Simulation summary

* IrGe2 [Pnnm]: DFT (r2SCAN) lowest zone-centre optic mode frequency (negative when imaginary) 64.58 cm⁻¹
* In2TeS4 [C2/m]: r²SCAN+D3(BJ) computed bandgap 1.11 eV
* ScCu5 [F-43m]: DFT (r2SCAN) electronic DOS in a window of about ±0.2 eV centered on the Fermi energy 0.592 states/eV per atom, product of resistivity and electron mean free path, averaged over directions 12.31 10⁻¹⁶ Ω m²
* PdIn2SnBi [P3m1], cell parameters taken from CuIn2SnBi: WC electronic DOS in a window of about ±0.2 eV centered on the Fermi energy 0.451 states/eV per atom
* MnIn [P4/mmm]: DFT (PBEsol) cell volume per atom 16.3 Å³ per atom
* MgCdHgTe3 [Imm2]: hybrid DFT (HSE06) computed bandgap 1.40 eV
* CuGaGe [F-43m]: DFT (r2SCAN) ΔHf 0.03 eV/atom
* Au2Sb [Fm-3m]: LAK cell volume per atom 25.1 Å³ per atom
* BaMgPtGe2 [I-4m2]: PET-OMat-S (machine-learned potential) (remark: without LO-TO splitting) highest phonon wavenumber at q = 0 (without LO–TO splitting) 262 cm⁻¹
* SiIn [Amm2]: hybrid DFT (HSE06) (remark: doubtful: it relaxed to a cell whose proportions differ from the given one's by over 8%) computed bandgap 0.00 eV
* SrLa2SnO6 [R-3], -4.5% uniaxial strain parallel to [11-20]: WC cell volume per atom 15.4 Å³ per atom
* Sn2Te2Se [C2/m]: vdW-DF2 cell volume per atom 34.7 Å³ per atom
* H4SnP2F2 [C2/m], biaxial ε∥ = -1%, (001) plane: HSE06+D3(BJ) computed bandgap 2.23 eV
* CsAuF6 [R-3m], biaxial ε∥ = -1%, (0001) plane: PBE0-1/3+SOC lowest zone-centre optic mode frequency (negative when imaginary) -27.48 cm⁻¹
* Na2ZnO2 [I4/mmm]: mBJ (remark: doubtful) directionally averaged hole effective mass (harmonic mean) 2.671 m₀
* hexagonal close-packed Ni: BLYP lowest zone-centre optic mode frequency (negative when imaginary) 108.7 cm⁻¹